Computed values

cubic In$_{2}$O$_{3}$, Mo-F pair (Mo$_\text{In}$–F$_\text{i}$), charge +1, spin 1/2, on the In site with 6 O at a mean 2.19 Å, about C1 symmetry, nucleus: In with 6 O at 2.17 to 2.31 Å, 3.75 Å from the atom with the most spin by DFT-HSE06 (remark: the isotropic part lacks core polarization) -> isotropic part of the ¹¹⁵In hyperfine interaction 52.3 MHz, anisotropic ¹¹⁵In hyperfine interaction constant b (A∥ = a + 2b) 2.93 MHz
zinc-blende InP, O-vacancy pair (O$_\text{P}$–Va$_\text{In}$), charge -1, spin 1/2, about Cs symmetry, nucleus: In with 4 P at 2.53 to 2.60 Å, 6.36 Å from the atom with the most spin, mean of 2 alike by DD-PBE0 on HSE06 geometries (remark: the isotropic part lacks core polarization) -> isotropic part of the ¹¹⁵In hyperfine interaction 34.7 MHz, anisotropic ¹¹⁵In hyperfine interaction constant b (A∥ = a + 2b) 4.72 MHz